HISS gives the (010) surface of Ca2LaTaO6 (C2/m) (5.9 Å film) an EA of 2.0 eV.

SG4 gives an yttrium-on-bismuth substitution (Y_Bi) in anti-ThCr2Si2-type La2BiO2 (1 in 5) (remark: doubtful: it includes the strain energy of another functional's geometry) a substitution energy of 2.3 eV.

PBEsol predicts that Nb2TiVO8 (Imm2) has a magnetic moment per atom of 0.2 μ_B/atom.

r2SCAN+SOC gives BaSrAg8Zn2 (P-6m2) a density of states within about 0.4 eV of the Fermi energy of 0.368 states/eV per atom and an alloy formation enthalpy from the P-6m2 parent compounds SrAg4Zn and BaAg4Zn of 0.361 meV atom⁻¹.

r²SCAN gives a neutral Pt vacancy (next to 4 Ni, 4 Pt and 4 V) in V3Pt4Ni (Pmmm) (32-atom cell) a density of states within about 0.4 eV of the Fermi energy of 0.994 states/eV per atom.

PBEsol gives Co3Ge4 (C2/m) a ΔE_f of -0.2 eV atom⁻¹.

HSEsol predicts that an oxygen-on-nitrogen substitution (O_N) (next to 5 Hf and 1 Ti) in Hf2TiN3 (P21/m) (1 in 12) has a density of states within about 0.4 eV of the Fermi energy of 0.296 states/eV per atom.

PBEsol gives a neutral arsenic vacancy (V_As) (next to 2 Ga and 2 In) in InGa7As2Sb6 (P1) (32-atom cell) an average outward breathing displacement of the defect's nearest neighbours of -0.267 Å and a maximum displacement of a host atom from its unrelaxed position of 0.701 Å.

vdW-DF2 gives a neutral C vacancy in Mo2C (Pnnm) (24-atom cell, Mo-rich) (remark: doubtful: it includes the strain energy of another functional's geometry) a formation energy E_f of 0.1 eV.

r²SCAN predicts that YV2Al4(101) (I4/mmm) (8.2 Å film) has a work function Φ of 4.6 eV.

HSE06 gives Cd substituting for Cu in AgCu2Cl4 (P-42m) (1 in 8) (remark: doubtful: it includes the strain energy of another functional's geometry) a substitution energy of -2.1 eV.

LDA predicts that Sc2Mo2C3(001) (C2/m) (15.5 Å film) has a work function Φ of 3.9 eV.

vdW-DF-cx gives Co7Cu3 (P3m1) a density of states within about 0.4 eV of the Fermi energy of 0.871 states/eV per atom, a DOS spin polarization near E_F of -46.66 % and a largest atomic spin magnetic moment of 1.556 Bohr magnetons.

SevenNet-0+D3(BJ) (machine-learned potential) gives neutral sulfur on the selenium site (S_Se) (site 1 of 2) in Ga6Te3Se2S (Cm) (36-atom cell, from the pure elements) a formation energy E_f of -0.3 eV.

r²SCAN predicts that Hf5Te4(110) (I4/m) (7.5 Å film) has a surface energy σ of 0.5 J m⁻².

HSE06 gives a selenium-on-sulfur substitution (Se_S) (site 1 of 3) in hexagonal gallium sesquisulfide (1 in 18) a substitution energy of 0.2 eV.

r²SCAN predicts that La4BBrCl4(010) (C2/m) (8.2 Å film) has a density of states within about 0.2 eV of the Fermi energy of 0.626 states/eV per atom.

WC predicts that a nickel-on-germanium substitution (Ni_Ge) (site 2 of 2) in CrSi2-type tantalum digermanide (16.7% Ni) has a density of states within about 0.4 eV of the Fermi energy of 0.603 states/eV per atom.

r²SCAN gives Hg2ZnSTe2(100) (I-4m2) (4.3 Å film) an EA of 4.1 eV.

r2SCAN+D3(BJ) gives a tungsten-on-tantalum substitution (W_Ta) in HfTa2Nb2C5 (R-3m) (1 in 8) a substitution energy of 1.9 eV.

PBEsol predicts that Ir3RhAl4 (I4/mmm) has a volume per atom of 13 Å³/atom.

optPBE-vdW predicts that Pb2Ti3O8 (C2/m) (remark: doubtful: it includes the strain energy of another functional's geometry) has a ΔE_f of -2.7 eV atom⁻¹.

MACE-MPA-0 (machine-learned potential) gives ZrCoGe(100) (P4/nmm) (5.7 Å film) a surface energy σ of 2.1 J m⁻².

HSE06 gives Ti2NbCN2(100) (I4mm) (6.1 Å film) (remark: doubtful: it includes the strain energy of another functional's geometry) a surface energy σ of 3.1 J m⁻².